Calculated properties

ωB97M-V//ωB97X-D3(BJ) gives the gas-phase reaction WF₃Cl⁻ → WF₃ + Cl⁻ (remark: not checked against measurements; a ground state's spin is unsure) a dissociation energy at 0 K of 2.69 eV.
LAK on r2SCAN geometries predicts that an O atom (neighbours Ga at 1.84 Å (which has 3 O), Zn at 2.07 Å (5 O), In at 2.21 Å (5 O), In at 2.56 Å (5 O); 2.49 Å from the defect) at an O vacancy holding one H (charge 0; as H on metal; the missing O was bonded to 3 In and 1 Ga; nearest metals In at 2.2 Å, Ga at 2.5 Å, In at 2.7 Å, In at 2.9 Å and Zn at 3.4 Å) in a-In–Ga–Zn–O with cation ratio In:Ga:Zn = 5:1:6 (remark: a learned potential made the glass; it may ionize in a larger cell; this form is never the stable one in HSE06) has a net s spin on the atom (in its PAW sphere) of 0.005 electrons and a net p spin on the atom (in its PAW sphere) of 0.057 electrons.
LAK + Landauer transport gives the bcc W(110) / Ir2Si-terminated MnP-type IrSi(101) junction (listed from the bottom up, matched at 15:4 surface cells, strained by up to 2.4%, close-packed rows parallel) (remark: the same calculation in r2SCAN missed its lab check on sharp joins of pure metals; an idealized interface; may not be converged; a lower structure may exist) a specific resistance of 5.30 fΩ m², a mean electron reflection probability (incident from the lower W) of 82.6 %, a mean electron reflection probability (incident from the upper IrSi) of 46.3 % and a Landauer conductance per area of 0.1215 ×10¹⁵ S/m².
RPBE//r2SCAN+rVV10 predicts that the ligand transfer F* + SOCl2 → Cl* + SOFCl, which hands Cl to a top In atom (originally bonded to 3 O and 3 F) on In₂O₃(111) (bixbyite, Ia-3, fluorinated surface, 3.4 F/nm²) (1.78 nm² cell) (remark: r2SCAN+rVV10 missed its lab check on barriers; a higher saddle may lie on the way; the barrier may be largely the molecule's release from another site; the product has a lower form) has an overall barrier (largest rise from any state to a later one, desorption included) of 1.41 eV.
r2SCAN+rVV10 predicts that the reaction Ru(tmm)(CO)3 → Ru(tmm)(CO)2* + CO (Ru(tmm)(CO)3 = tricarbonyl(trimethylenemethane)ruthenium) at a full inhibitor layer of butanoic acid (bound by nPrCOOH + NH2* → C4H7O2* + NH3; 4.3 per nm²), less one molecule per cell, on amorphous Si₃N₄, surface groups: 4.3 NH₂/nm² + 4.3 NH/nm² (1.16 nm² cell) (remark: one patch of a glass that a learned potential made; the slab has a lower form) has a Bader charge of the reacting N atom at the transition state of -1.92 e, a Bader charge of the reacting Ru atom at the transition state of 0.86 e and a Bader charge of the reacting C atom at the transition state of 1.12 e.
rev-vdW-DF2 predicts that substitutional Ta at a site 4.0 Å below the Rh(110) surface (remark: this method missed its lab check on pure metals) has a substitution energy (Ta taken from solid Ta, Rh returned to solid Rh) of -2.23 eV and a segregation energy (from the like site 5.2 Å deep, negative if this site is favored) of -0.11 eV.
RPBE on rescaled rev-vdW-DF2 geometries predicts that substitutional Al at a site 4.4 Å below the W(110) surface (remark: the same calculation in rev-vdW-DF2 missed its lab check on pure metals) has a substitution energy (Al taken from solid Al, W returned to solid W) of 0.07 eV.
r2SCAN+rVV10 gives wurtzite-structure AlN with 33.3% of its cation sites occupied by Sc ((0001) film at +3% biaxial strain, one quasi-random Al32Sc16N48 cell) a mean Bader charge of Al of 2.49 e, a mean Bader charge of Sc of 1.90 e and a mean Bader charge of N of -2.29 e.
r2SCAN gives the V_O–V_O complex in low quartz (silicon(IV) oxide) (charge +2) (remark: such values missed their lab check; an unsure alignment; the frozen core may make Si's shifts 10 to 20% too large) an initial-state Si 2p binding-energy shift from the perfect crystal (one atom 5.4 Å from the defect's centre) of 2.17 eV.
r2SCAN with HSE06 band edges gives interstitial F in hexagonal La2O3 [P-3m1] (remark: a lower state may be missing) a lowest stable charge of -1 e.
PBE0-D3(BJ)//ωB97X-D3(BJ) gives the gas-phase dissociative ionization e⁻ + CCl3I → CCl3 + I⁺ + 2 e⁻ a thermochemical threshold energy at 0 K of 11.87 eV.
r2SCAN+rVV10 predicts that one Mg atom on free-standing graphene with a four-atom hole (one C and its three neighbours) (at the transition state for passing through) has a distance from the sheet's mid-plane of 0.00 Å, a Bader charge of Mg of 1.77 e, a Hirshfeld moment of Mg of 0.00 μB, a net spin moment of 0 μB, a shortest Mg-C distance of 2.31 Å and a deformation energy of the sheet of 0.21 eV.
ωB97M-V//ωB97X-D3(BJ) predicts that the gas-phase dissociation MnI(CO)2⁺ → Mn(CO)2⁺ + I (remark: not checked against measurements) has a dissociation energy at 0 K of 2.47 eV.
RPBE + transition-state theory with r2SCAN vibrations predicts that Al–vacancy pair on the Au sublattice in AuAl [P2₁/m, #11] (cell with β = 92°) (remark: the same calculation in r2SCAN missed its lab check on diffusion in compounds; a lower path may exist; the path runs obliquely to this direction) has a log10 of the defect's own diffusion coefficient in cm²/s at 300 °C (across (100)) of -11.3.
scalar-relativistic CCSD(T) gives an isolated pair of neutral Re and Bi atoms (lowest electronic state found, head-on collision, by centre-of-mass energy) (remark: not checked against measurements) a distance of closest approach (at 300 eV) of 1.049 Å.
transition-state theory on HSE06-D3(BJ)//r2SCAN+rVV10 predicts that the reaction [C4H10O3P]* + Ru(tmm)(CO)3 → [C4H10O3P]Ru(tmm)(CO)2* + CO (Ru(tmm)(CO)3 = tricarbonyl(trimethylenemethane)ruthenium) at a full inhibitor layer of butylphosphonic acid (bound by BuPO3H2 + OH* → PC4H10O3* + H2O; 5.4 per nm²), less one molecule per cell, on OH-terminated amorphous Al₂O₃ (7.2 OH nm⁻²) (1.11 nm² cell, gas at 10 Pa) (remark: not checked against measurements; one patch of a glass that a learned potential made; the reference layer relaxed to a lower form; the slab has a lower form; with estimated vibrations) has a Arrhenius activation energy of the reaction from the adsorbed state (250 °C) of 1.69 eV, a log10 of the rate constant of the reaction from the adsorbed state in s⁻¹ (250 °C) of -4.3, a log10 of the reverse rate constant in s⁻¹ (250 °C) of 11.0, a Arrhenius activation energy of desorption of the gaseous product (250 °C) of 0.26 eV, a log10 of the rate constant of desorption of the gaseous product in s⁻¹ (250 °C) of 12.6 and a log10 of the reaction probability per collision (250 °C) of -17.4.
HSE06//r2SCAN+rVV10 predicts that the reaction OH(surface) + 1/2 F2(g) → F(surface) + 1/2 O2(g) + 1/2 H2(g) on Si0.5Ge0.5(100), with OH on each dimer's Si and H on its Ge, on alternate sides of the row, after replacing 3.3 OH per nm² by F (1.23 nm² cell) (remark: r2SCAN+rVV10 missed its lab check on metals; one random arrangement of the alloy) has a mean reaction energy (from zero up to this coverage) of -0.70 eV.
CCSD(T)//ωB97X-D3(BJ) gives gaseous GeH2(C2H4) (name: (ethylene)dihydridogermanium) (remark: not checked against measurements) a vertical ionization energy of 8.43 eV, an adiabatic ionization energy of 7.88 eV and an adiabatic electron affinity (the anion is rearranged) of 0.42 eV.
rev-vdW-DF2 predicts that an ordered monolayer of the alkyne C6H10 (R-C≡CH → RCC* + ½ H2, R = butyl) on clean Co(0001) (5.44 molecules per nm², 2 per cell) has a number of gauche bonds in the tails of 0 per cell, a mean number of bonds to the surface of 6 per molecule and a mean bond length from the molecule's C to the surface's Co of 2.00 Å.
transition-state theory on r2SCAN+rVV10 gives the reaction Mo(CO)6 → Mo(CO)5* + CO* on Mo(110), with half a layer of O in threefold hollows (2×1) (1.12 nm² cell, gas at 10 Pa) (remark: this method missed its lab check on sticking probabilities; no saddle was found; the product can fall back, so it assumes a further step that takes 1 s) a log10 of the net rate per site in s⁻¹, ignoring competing reactions (150 °C) of -1.2, a log10 of the net rate per site in s⁻¹, ignoring competing reactions (250 °C) of -4.0, a log10 of the net rate per site in s⁻¹, ignoring competing reactions (350 °C) of -5.8 and a log10 of the net rate per site in s⁻¹, ignoring competing reactions (450 °C) of -7.1.
harmonic free energies on optB88-vdW//rev-vdW-DF2 gives the NH₃(ads) layer on ZrSi₂(021) (Si-term., c < a < b) (0.92 nm² cell) (remark: not checked against measurements; rough, and ignores reactions) an equilibrium coverage (200 °C, under 10 Pa of NH3) of 0.0 per nm², an equilibrium coverage (300 °C, under 10 Pa of NH3) of 0.0 per nm² and an equilibrium coverage (400 °C, under 10 Pa of NH3) of 0.0 per nm².
r2SCAN predicts that a stack of pseudomorphic Si0.5Ge0.5 on Si(001) (interface 1) (remark: not checked against measurements) has a conduction band offset (CBM of Si less that of Si0.5Ge0.5) of -0.14 eV.
r2SCAN gives oxygen interstitial defect in a-In-Zn-O, In/Zn = 5/1 (at a site where it rests at charge 0 as a peroxide ion, with O bonded to In at 2.11 Å, In at 2.17 Å, and O bonded to In at 2.12 Å, In at 2.16 Å, Fermi level at the conduction band minimum, against ½O2) (remark: a learned potential made the glass; not checked against measurements, and a related check on crystals missed; one site in one model; includes a lasting rearrangement of the glass) a formation energy (charge -2) of -0.04 eV.
r2SCAN + T-matrix and Boltzmann transport gives B_Ga in GaSb (gallium(III) antimonide) (neutral, 1e20 defects/cm³) (remark: this method missed its lab check) a lattice thermal conductivity at 300 K (with only the defect's mass change) of 31.3 W/(m K) and a lattice thermal conductivity at 300 K (with only the defect's force-constant change) of 28.0 W/(m K).